Calculated properties

cassiterite (SnO₂), Au_Sn, charge +1, atom: Sn with 6 O at 2.05 to 2.09 Å, 3.2 Å from the defect by HSE06 ΔSCF on r2SCAN geometries (remark: such values missed their lab check, which had only other elements) → binding-energy shift of the Sn 3d photoemission peak from its position in the defect-free material 0.36 eV
monoclinic ZnGaInO₄ in P2/m, monoclinic, (Sn_Ga–V_Ga) defect complex, Ga and Zn ordered in rows, charge -2, atom: Sn with 5 O at 1.95 to 2.07 Å, part of the defect by HSE06 ΔSCF on r2SCAN geometries (remark: such values missed their lab check, which had only other elements) → Sn 3d core-level shift with respect to Sn_Ga in the +1 charge state -1.45 eV